## Ge5Si3 (space group P-4m2)
GGA-PBEsol results
Debye temperature from elastic constants: 418.6 K

## As1 Ca1 Cu1 (space group P-6m2)
LDA results
Debye temperature from elastic constants: 370.4 K

## Ge1 Mg2 S4 (space group P-3m1), fixed Mg2SiS4 cell
GGA-PBEsol results
Debye temperature from elastic constants: 377.1 K

## SnSi5C6 (space group P-4m2)
r²SCAN results
Debye temperature from elastic constants: 953.9 K

## ordered Cd0.6Zn0.4Se (space group Imm2)
GGA-PBEsol results
Debye temperature from elastic constants: 212.0 K

## RbLiCdSe2 (space group I-4m2)
LDA results
Debye temperature from elastic constants: 196.4 K

## double perovskite Cs2CuBiCl6
GGA-PBEsol results
Debye temperature from elastic constants: 174.9 K
stiffness matrix element C11: 51.33 GPa
stiffness matrix element C12: 24.80 GPa
stiffness matrix element C13: 30.12 GPa
stiffness matrix element C33: 46.30 GPa
stiffness matrix element C44: 13.25 GPa

## CoPtSi2 (space group Pmc21)
GGA-PBEsol results
Debye temperature from elastic constants: 454.6 K